Simulation summary

Formula & Symmetry & Method & Result \\
\hline
Ni$_2$RhCu$_3$ & P2$_1$/m, #11 & DFT-r2SCAN & ⟨V$_{Bader}$⟩(Ni) 11.1 Å³; ⟨V$_{Bader}$⟩(Rh) 15.0 Å³; ⟨V$_{Bader}$⟩(Cu) 11.1 Å³ \\
LaCm$_2$N$_3$ & C2/m, #12 & DFT-r2SCAN & ⟨V$_{Bader}$⟩(La) 19.1 Å³; Bader basin volume averaged over Cm sites 18.1 Å³; ⟨V$_{Bader}$⟩(N) 15.2 Å³ \\
Ca$_2$MgIr$_4$Ge$_3$ & P$\bar{4}$m2, #115 & DFT-r2SCAN & ⟨V$_{Bader}$⟩(Ca) 13.1 Å³; ⟨V$_{Bader}$⟩(Mg) 5.5 Å³; ⟨V$_{Bader}$⟩(Ir) 25.4 Å³; ⟨V$_{Bader}$⟩(Ge) 16.0 Å³ \\
CsRbCdI4 & P21/m & r2SCAN+rVV10 & ⟨V$_{Bader}$⟩(Cs) 41.7 Å³; ⟨V$_{Bader}$⟩(Rb) 30.7 Å³; ⟨V$_{Bader}$⟩(Cd) 22.2 Å³; ⟨V$_{Bader}$⟩(I) 56.4 Å³ \\
P$_4$O$_6$S$_4$ & I$\bar{4}$c2, #120 & r2SCAN+rVV10 & ⟨V$_{Bader}$⟩(P) 5.1 Å³; ⟨V$_{Bader}$⟩(O) 15.3 Å³; ⟨V$_{Bader}$⟩(S) 37.4 Å³ \\
CuCdCr4Se8 & F-43m & DFT-r2SCAN & ⟨V$_{Bader}$⟩(Cu) 15.8 Å³; ⟨V$_{Bader}$⟩(Cd) 20.7 Å³; ⟨V$_{Bader}$⟩(Cr) 10.8 Å³; ⟨V$_{Bader}$⟩(Se) 27.3 Å³ \\
Cu$_{14}$AuGe & Amm2, #38 & DFT-r2SCAN & ⟨V$_{Bader}$⟩(Cu) 11.6 Å³; ⟨V$_{Bader}$⟩(Au) 17.4 Å³; ⟨V$_{Bader}$⟩(Ge) 14.0 Å³ \\
Ti$_6$Ni$_5$Ir & C2/m, #12 & DFT-r2SCAN & ⟨V$_{Bader}$⟩(Ti) 10.0 Å³; ⟨V$_{Bader}$⟩(Ni) 16.2 Å³; ⟨V$_{Bader}$⟩(Ir) 22.8 Å³ \\
ZnIr$_2$Se$_4$ & Fd$\bar{3}$m, #227 & DFT-r2SCAN & ⟨V$_{Bader}$⟩(Zn) 16.5 Å³; ⟨V$_{Bader}$⟩(Ir) 17.3 Å³; ⟨V$_{Bader}$⟩(Se) 23.4 Å³ \\
Gd2Si2O7 & P21/c & DFT-r2SCAN & ⟨V$_{Bader}$⟩(Gd) 15.1 Å³; ⟨V$_{Bader}$⟩(Si) 2.8 Å³; ⟨V$_{Bader}$⟩(O) 15.8 Å³ \\
Ni$_2$Ga & C2/m, #12 & DFT-r2SCAN & ⟨V$_{Bader}$⟩(Ni) 11.3 Å³; ⟨V$_{Bader}$⟩(Ga) 11.4 Å³ \\
BaCaPd$_8$B$_2$ & P6/mmm, #191 & DFT-r2SCAN & ⟨V$_{Bader}$⟩(Ba) 23.9 Å³; ⟨V$_{Bader}$⟩(Ca) 13.1 Å³; ⟨V$_{Bader}$⟩(Pd) 18.5 Å³; ⟨V$_{Bader}$⟩(B) 7.2 Å³ \\
MgTaCo$_2$ & Fm$\bar{3}$m, #225 & DFT-r2SCAN & ⟨V$_{Bader}$⟩(Mg) 4.9 Å³; ⟨V$_{Bader}$⟩(Ta) 16.1 Å³; ⟨V$_{Bader}$⟩(Co) 17.0 Å³ \\
Ti$_3$NbSn$_2$C$_2$ & P3m1, #156 & DFT-r2SCAN & ⟨V$_{Bader}$⟩(Ti) 9.8 Å³; ⟨V$_{Bader}$⟩(Nb) 14.0 Å³; ⟨V$_{Bader}$⟩(Sn) 25.2 Å³; ⟨V$_{Bader}$⟩(C) 13.2 Å³ \\
CsNaBaBr$_4$ & P2$_1$/m, #11 & r2SCAN+rVV10 & ⟨V$_{Bader}$⟩(Cs) 41.1 Å³; ⟨V$_{Bader}$⟩(Na) 9.7 Å³; ⟨V$_{Bader}$⟩(Ba) 28.6 Å³; ⟨V$_{Bader}$⟩(Br) 45.4 Å³ \\
Pd$_3$GaSn$_2$ & Cmcm, #63 & DFT-r2SCAN & ⟨V$_{Bader}$⟩(Pd) 19.4 Å³; ⟨V$_{Bader}$⟩(Ga) 14.2 Å³; ⟨V$_{Bader}$⟩(Sn) 20.2 Å³ \\
K$_3$O(NO$_2$) & I4cm, #108 & DFT-r2SCAN & ⟨V$_{Bader}$⟩(K) 21.1 Å³; ⟨V$_{Bader}$⟩(N) 14.0 Å³; ⟨V$_{Bader}$⟩(O) 18.5 Å³ \\
In$_2$SnTe$_4$ & P$\bar{4}$2m, #111 & r2SCAN+rVV10 & ⟨V$_{Bader}$⟩(In) 25.2 Å³; ⟨V$_{Bader}$⟩(Sn) 33.9 Å³; ⟨V$_{Bader}$⟩(Te) 47.9 Å³ \\
CsTl$_2$PaI$_8$ & P2/m, #10 & r2SCAN+rVV10 & ⟨V$_{Bader}$⟩(Cs) 42.3 Å³; ⟨V$_{Bader}$⟩(Tl) 34.6 Å³; ⟨V$_{Bader}$⟩(Pa) 20.9 Å³; ⟨V$_{Bader}$⟩(I) 51.6 Å³ \\
RuV3S6 & P6322 & DFT-r2SCAN & ⟨V$_{Bader}$⟩(Ru) 13.7 Å³; ⟨V$_{Bader}$⟩(V) 9.2 Å³; ⟨V$_{Bader}$⟩(S) 19.5 Å³ \\
Zr$_4$Si$_3$Sb$_5$ & P$\bar{4}$m2, #115 & DFT-r2SCAN & ⟨V$_{Bader}$⟩(Zr) 14.8 Å³; ⟨V$_{Bader}$⟩(Si) 20.1 Å³; ⟨V$_{Bader}$⟩(Sb) 27.2 Å³ \\
Ba2SnGe2 & Cmmm & DFT-r2SCAN & ⟨V$_{Bader}$⟩(Ba) 28.8 Å³; ⟨V$_{Bader}$⟩(Sn) 42.4 Å³; ⟨V$_{Bader}$⟩(Ge) 29.0 Å³ \\
Tl$_2$ThPuSe$_4$ & P2/m, #10 & r2SCAN+rVV10 & ⟨V$_{Bader}$⟩(Tl) 31.5 Å³; ⟨V$_{Bader}$⟩(Th) 22.7 Å³; ⟨V$_{Bader}$⟩(Pu) 23.0 Å³; ⟨V$_{Bader}$⟩(Se) 33.6 Å³ \\
Nb$_2$Cr$_4$Si$_5$ & Ibam, #72 & DFT-r2SCAN & ⟨V$_{Bader}$⟩(Nb) 13.7 Å³; ⟨V$_{Bader}$⟩(Cr) 10.6 Å³; ⟨V$_{Bader}$⟩(Si) 14.9 Å³ \\
Ag$_2$HgF$_5$ & C2/c, #15 & DFT-r2SCAN & ⟨V$_{Bader}$⟩(Ag) 17.0 Å³; ⟨V$_{Bader}$⟩(Hg) 18.7 Å³; ⟨V$_{Bader}$⟩(F) 13.5 Å³ \\
Li$_2$CuCl$_3$ & Imm2, #44 & DFT-r2SCAN & ⟨V$_{Bader}$⟩(Li) 3.6 Å³; ⟨V$_{Bader}$⟩(Cu) 15.2 Å³; ⟨V$_{Bader}$⟩(Cl) 32.4 Å³ \\
SrCa$_3$N$_2$I$_2$ & P3m1, #156 & DFT-r2SCAN & ⟨V$_{Bader}$⟩(Sr) 19.1 Å³; ⟨V$_{Bader}$⟩(Ca) 13.9 Å³; ⟨V$_{Bader}$⟩(N) 23.3 Å³; ⟨V$_{Bader}$⟩(I) 41.3 Å³ \\
Cs$_3$VS$_4$ & Pnma, #62 & r2SCAN+rVV10 & ⟨V$_{Bader}$⟩(Cs) 37.8 Å³; ⟨V$_{Bader}$⟩(V) 9.7 Å³; ⟨V$_{Bader}$⟩(S) 36.2 Å³ \\
La$_2$Ni$_4$InSb$_3$ & P$\bar{4}$m2, #115 & DFT-r2SCAN & ⟨V$_{Bader}$⟩(La) 22.1 Å³; ⟨V$_{Bader}$⟩(Ni) 15.7 Å³; ⟨V$_{Bader}$⟩(In) 20.3 Å³; ⟨V$_{Bader}$⟩(Sb) 24.6 Å³ \\
Ni$_3$Rh$_2$ & R$\bar{3}$m, #166 & DFT-r2SCAN & ⟨V$_{Bader}$⟩(Ni) 11.0 Å³; ⟨V$_{Bader}$⟩(Rh) 14.0 Å³ \\
Mg3Pd5Ag & P63/mcm & DFT-r2SCAN & ⟨V$_{Bader}$⟩(Mg) 5.5 Å³; ⟨V$_{Bader}$⟩(Pd) 21.4 Å³; ⟨V$_{Bader}$⟩(Ag) 18.1 Å³ \\
Ba$_2$MgSnSe$_5$ & Cmc2$_1$, #36 & r2SCAN+rVV10 & ⟨V$_{Bader}$⟩(Ba) 26.8 Å³; ⟨V$_{Bader}$⟩(Mg) 6.8 Å³; ⟨V$_{Bader}$⟩(Sn) 20.7 Å³; ⟨V$_{Bader}$⟩(Se) 36.4 Å³ \\